Calculated properties

r2SCAN on HSE06 geometries run on diamond cubic elemental silicon, Mg substitutional (Mg(Si)), charge -1, spin 1/2, about C3v symmetry, nucleus: Si with 3 Si at 2.32 to 2.33 Å and 1 Mg at 2.66 Å, with the most spin (remark: the isotropic part lacks core polarization) finished: isotropic ²⁹Si hyperfine parameter A_iso = -103 MHz, anisotropic HF interaction constant b for ²⁹Si (defined by A∥ = a + 2b) = -45.0 MHz